Simulation summary

Task: estimate the r2SCAN result for BaCa2Au4 (Immm).
Answer: bulk modulus 52 GPa

Q: What does r2SCAN give for HfPt<sub>6</sub>Zn (P4/mmm)?
A: The bulk modulus is 241 GPa.

Q: What does r2SCAN give for BaCa<sub>2</sub>WN<sub>4</sub> (Pmn2<sub>1</sub>)?
A: The bulk modulus is 82 GPa.

Task: estimate the r2SCAN result for EuRuB<sub>4</sub> (Pbam).
Answer: bulk modulus 206 GPa

Task: estimate the r2SCAN result for Co3GaGe2 (P6/mmm).
Answer: bulk modulus 146 GPa

Q: What does r2SCAN give for Ca<sub>2</sub>Rh<sub>5</sub>InP<sub>2</sub> (P4/mbm)?
A: The bulk modulus is 137 GPa.

Task: estimate the r2SCAN result for Ca<sub>2</sub>TaPt<sub>3</sub>Si<sub>4</sub> (P-4m2).
Answer: bulk modulus 135 GPa

Task: estimate the r2SCAN result for LaRhSe (P3m1).
Answer: bulk modulus 108 GPa